Simulation summary

| Formula | Method | Remark | Equilibrium interface separation d<sub>eq</sub> [angstrom] |
|---|---|---|---|
| aluminum(111) on top of rock salt-structured potassium chloride (001) | r2SCAN+rVV10 | - | 2.98 |
| tantalum(110) on top of wurtzite-structured gallium nitride (10−10) | r2SCAN+rVV10 | - | 2.05 |
| iridium(111) on top of anti-CdI2-structured tantalum hemicarbide (01−12) | r2SCAN+rVV10 | - | 1.83 |
| nickel monoaluminide (110) on top of olivine-structured beryllium aluminate (100) | r2SCAN+rVV10 | - | 1.85 |
| AgMg(110) on top of ilmenite-structured zinc metatitanate (0001) | r2SCAN+rVV10 | - | 1.71 |
| scandium trialuminide (111) on top of orthorhombic perovskite-structured lanthanum indate (100) | r2SCAN+rVV10 | - | 0.87 |
| copper(001) on top of paratellurite-structured tellurium dioxide (101) | r2SCAN+rVV10 | - | 1.89 |
| nickel(111) on top of MnP-structured iridium monosilicide (010) | r2SCAN+rVV10 | - | 1.91 |
| indium(101) on top of carbon(110) (diamond type) | r2SCAN+rVV10 | - | 1.95 |
| scandium(0001) on top of O-ended delafossite-structured PtCoO<sub>2</sub>(01−11) | r2SCAN+rVV10 | - | 0.88 |
| tin(100) on top of Hf-ended orthorhombic perovskite-structured strontium hafnate (010) | r2SCAN+rVV10 | - | 2.35 |
| gold(111) on top of orthorhombic perovskite-structured yttrium orthoaluminate (010) | r2SCAN+rVV10 | - | 1.80 |
| niobium(110) on top of rutile-structured magnesium fluoride (100) | r2SCAN+rVV10 | - | 2.05 |
| Al3Sc(111) on C-ended WC(0001) (tungsten carbide structure) | r2SCAN+rVV10 | - | 1.10 |
| hafnium(0001) on top of lithium niobate-structured lithium niobate (11−20) | r2SCAN+rVV10 | the interface didn't stay intact | 1.15 |
| RuAl(110) on CaO(001) (rock salt structure) | r2SCAN+rVV10 | - | 2.45 |
| vanadium(110) on top of Si-ended caesium chloride-structured ruthenium monosilicide (111) | r2SCAN+rVV10 | - | 1.74 |
| TiAl(101) on HfO2(101) (tetragonal zirconia structure) | r2SCAN+rVV10 | - | 1.17 |
| CuPd(110) on top of berlinite-structured gallium phosphate (01−12) | r2SCAN+rVV10 | - | 2.00 |
| strontium(111) on top of fluorite-structured calcium fluoride (110) | r2SCAN+rVV10 | - | 2.40 |
| Ti(0001) on RuO2(110) (rutile structure) | r2SCAN+rVV10 | the interface didn't stay intact | -1.31 |
| beryllium(0001) on top of Zr-ended 211 MAX-structured zirconium tin carbide (0001) | r2SCAN+rVV10 | - | 2.40 |
| Bi(0001) on TiO2-ended BaTiO3(001) (cubic perovskite structure) | r2SCAN+rVV10 | - | 2.62 |
| titanium aluminide (101) on top of silicon nitride (0001) (β-silicon nitride type) | r2SCAN+rVV10 | - | 1.84 |